| Compound | Symmetry | System | Functional | Result |
|---|---|---|---|---|
| PdRhCo$_6$ | Fm-3m | double counting: fixed, bands: pbesol, kelvin: 600 | PBEsol+DMFT at 600 K with a fixed double counting, paramagnetic | DMFT gap in the paramagnetic phase 0.0 eV; DMFT mass enhancement 1/Z 2.50; DMFT Sommerfeld coefficient per mole of formula units 140.2 mJ/(mol K²); largest long-lived local moment of the paramagnet along a single axis from dynamical mean-field theory 1.00 μB; maximum DMFT instantaneous local moment √⟨m_z²⟩ 1.71 μB |
| FeVP | Pnma | - | r²SCAN | B$_0$ 226 GPa |
| SnNb | P6$_3$/mmc | - | r²SCAN | crystallographic density D$_x$ 7.61 g/cm³; cohesive energy of the solid 4.60 eV per atom; DOS(E$_F$) 0.724 per eV per atom |
| Mn3MoN4 | P-43m | - | r²SCAN | site magnetic moment (max.) 3.66 μB; saturation magnetisation μ_0M_s 0.00 T; FM stabilisation energy against the most favourable competing order -393 meV per magnetic atom |
| Ga$_3$CsTe$_8$Cl$_{12}$ | R32 | - | r2SCAN+rVV10 | crystallographic density D$_x$ 3.53 g/cm³; ΔE vs. competing phases 36 meV atom⁻¹; cohesive energy of the solid 2.89 eV per atom |
| Ga$_2$GeO$_5$ | P-1 | - | r²SCAN | magnetization M 0.00 μB/atom |
| NbCu$_2$O$_4$F | Pma2 | - | r²SCAN | crystallographic density D$_x$ 4.84 g/cm³; ΔE vs. competing phases 80 meV atom⁻¹; cohesive energy of the solid 5.16 eV per atom |
| MnTi$_7$HfB$_{18}$ | R3m | - | r²SCAN | computed bandgap 0.00 eV |